Computed values

Compound  System  Theory  Remark  Harmonic wavenumber of the band's lowest mode [cm-1]  Harmonic wavenumber of the band's highest mode [cm-1]
a-HfO2 (6.7 OH/nm²)  band of the bend of OH bonded to two Hf (mixed with the symmetric Hf-O stretch of OH bonded to two Hf; the 5th highest in wavenumber of 5 such; 2 modes per cell) at the reacting site before the step O-H* + MoO2Cl2 → O-MoO2Cl* + HCl, supercell cross-section 1.2 nm²  r²SCAN+rVV10  such values missed their lab check in r2SCAN+rVV10; one small patch, and a learned potential made the glass; less sure, as it couples to atoms that were held  455  472
hydroxylated (101) face of α-cristobalite SiO2 with 4.9 OH nm⁻² present as single silanols  band of the Si-O stretch of OH bonded to Si (mixed with the motion of the slab's own bonds; bend of OH bonded to Si; 2 modes per cell) at the reacting site before the step O-SiMe3* + InMe3 → O-InMe2* + SiMe4 (earlier: SiMe3(NMe2) binds at O-H and loses NMe2 as HNMe2), supercell cross-section 1.6 nm²  r²SCAN+rVV10  such values missed their lab check in r2SCAN+rVV10  952  979
amorphous InGaZnO4 with 6.9 OH per nm²  band of the rock of CH3 bonded to C (mixed with the C-C stretch of CH3 bonded to C; the 3rd highest in wavenumber of 3 such; 2 modes per cell) at the reacting site after the step O-AlMe(OiPr)* + H2O → O-Al(OH)(OiPr)* + CH4 (earlier: AlMe2(OiPr) monomer binds at O-H and loses Me as CH4), 1.2 nm² cell  r²SCAN+rVV10  such values missed their lab check in r2SCAN+rVV10; one small patch, and a learned potential made the glass; the product may have lower forms  931  944
Ru(0001) covered by a quarter monolayer of hcp-hollow O in a (2×2) structure  band of the antisymmetric Ru-C stretch of CH bonded to two C and Ru (mixed with the skeletal bend at CH bonded to two C and Ru; 2 modes per cell) at the reacting site after the step RuCp2 → Ru(C5H5)* + C5H5*, supercell cross-section 1.0 nm²  r²SCAN+rVV10  such values missed their lab check in r2SCAN+rVV10; the product may have lower forms  381  387
Si(110) slab with H atoms on the remaining surface sites  band of the bend of SiH bonded to three Si (4 modes per cell) at the reacting site after the step SiH2Cl2(g) → SiH2Cl* + Cl* (at two bonded surface atoms (bare Si and bare Ge)), supercell cross-section 1.3 nm²  r²SCAN+rVV10  the product may have lower forms  608  651
β-Si3N4(0001) functionalized with NH2 at 6.0/nm² and NH at 6.0/nm²  band of the antisymmetric deformation of CH3 bonded to N (mixed with the antisymmetric deformation of CH3 bonded to C; scissor of CH2 bonded to C and N; 5 modes per cell) at the reacting site before the step N-Hf(NH2)(NEtMe)2* + NH3 → N-Hf(NH2)2(NEtMe)* + HNEtMe (earlier: Hf(NEtMe)4 binds at N-H and loses NEtMe as HNEtMe, then NH3 replaces the grafted group's NEtMe with NH2, releasing HNEtMe), supercell cross-section 1.5 nm²  r²SCAN+rVV10  such values missed their lab check in r2SCAN+rVV10  1460  1495
GaAs(110), with one OH on each top Ga and one H on each top As  band of the bend of OH bonded to Ga (5 modes per cell) at the reacting site before the step O-H* + MoO2Cl2 → O-MoO2Cl* + HCl, 1.4 nm² cell  r²SCAN+rVV10  -  839  855
W(110) (clean)  band of the bend of CH bonded to two C and W (mixed with the C-C stretch of CH bonded to two C and W; the highest in wavenumber of 7 such; 3 modes per cell) at the reacting site after the step aniline → NHPh* + H* (aniline dissociates at a bond to H), supercell cross-section 1.1 nm²  r²SCAN+rVV10  such values missed their lab check in r2SCAN+rVV10; the product may have lower forms  1322  1367
hydroxylated α-Al2O3(0001) slab bearing 15.3 bridging OH per square nanometer of surface  band of the O-H stretch of weakly hydrogen-bonded OH bonded to two Al (the highest in wavenumber of 3 such; 2 modes per cell) at the reacting site after the step Ru(dmbd)(CO)3 → Ru(dmbd)(CO)2* + CO (dmbd = 2,3-dimethylbutadiene), supercell cross-section 1.4 nm²  r²SCAN+rVV10  such values missed their lab check in r2SCAN+rVV10; the product may have lower forms  3856  3862
Mo(110) (clean)  band of the C-H stretch of CH3 bonded to N (the higher in wavenumber of 2 such; 2 modes per cell) at the reacting site before the step NMe2* → NMe* + CH3* (earlier: NMe2 is adsorbed alone), supercell cross-section 1.1 nm²  r²SCAN+rVV10  such values missed their lab check in r2SCAN+rVV10  2976  2980
4H-SiC(0001) surface with each topmost Si atom terminated by one OH group  band of the bend of OH bonded to Si (the lower in wavenumber of 2 such; 10 modes per cell) at the reacting site before the step O-H* + HfCl4 → O-HfCl3* + HCl, supercell cross-section 1.0 nm²  r²SCAN+rVV10  an idealized termination  985  1019
Al(111) (clean)  band of the rock of CH3 bonded to N (the 3rd highest in wavenumber of 4 such; 2 modes per cell) at the reacting site after the step SiMe3(NMe2) → SiMe3* + NMe2*, supercell cross-section 1.1 nm²  r²SCAN+rVV10  such values missed their lab check in r2SCAN+rVV10; the product may have lower forms  1066  1095